Simulation summary

[PBEsol] Ti2SnN (space group P63/mmc): elastic constant C33 = 269.1 GPa, elastic constant C44 = 93.68 GPa, ν_H = 0.267, aggregate compressional wave velocity V_P = 6.150 km s⁻¹, transverse acoustic velocity v_T in polycrystalline form = 3.469 km s⁻¹, Debye temperature from elastic wave velocities = 475.0 K
[r2SCAN] FeNi4Ge3 (space group P4/mmm): mean atomic volume = 12.3 Å3/atom
[MACE-MPA-0 (machine-learned potential)] GaAl5N5P (space group P3m1), (0001) plane strained biaxially by +1%: mean atomic volume = 12.1 Å3/atom
[r2SCAN+SOC] BaSrPdSi (space group R3m): mean atomic volume = 35.7 Å3/atom
[LDA] HgGa4P4Te (space group R3m), using the HgGa4P4Se cell parameters: calculated electronic band gap = 0.00 eV
[PBEsol] Sr3CaN4H2 (space group P1): ΔE_f = -0.65 eV atom⁻¹
[HSE06] CaPdAgSi2 (space group I-4m2): DOS within ~0.2 eV of E_F = 0.345 states/eV per atom
[MACE-MPA-0 (machine-learned potential)] CrMoRu (space group Imma): Hill shear modulus = 96.95 GPa, Young's modulus E in the Hill approximation = 263.7 GPa, frequency of the highest optical mode at Γ in the computed cell = 242.4 1/cm, ΔH_mix relative to Cr2Ru (Fd-3m) and Mo2Ru (Fd-3m) = 41.51 meV/atom, ν_H = 0.360, aggregate compressional wave velocity V_P = 6.670 km s⁻¹
[HSE06] HfTi2SiO8 (space group Imm2): density ρ = 5.863 g/cm^3, average nearest-neighbour interatomic distance = 1.859 Å, cell length a = 6.394 Å, length of lattice vector b = 6.443 Å, unit-cell parameter c = 5.917 Å, average distance from the Si site to its 6 nearest neighbors = 1.817 Å
[r2SCANh] LuAl2GaN4 (space group Pmm2): calculated electronic band gap = 3.38 eV
[HSE06+D3(BJ)] SbSe2S3F (space group P1): mean atomic volume = 23.8 Å3/atom
[PBEsol] AgAlS2 (silver thioaluminate) (space group P3m1), (11-20) plane strained biaxially by -0.75%: low-frequency dielectric constant = 18.3